DFT results

With DD-RSH-CAM, we obtain for an I atom occupying an As lattice site in zinc-blende gallium monoarsenide (remark: this charge state isn't settled) a distance from the I atom to its nearest neighbour, Ga (charge +2) of 2.79 Å, a displacement of the I atom from the lattice site (charge +2) of 0.04 Å, a distance from the I atom to its nearest neighbour, Ga (charge 0) of 2.79 Å and a displacement of the I atom from the lattice site (charge 0) of 0.34 Å.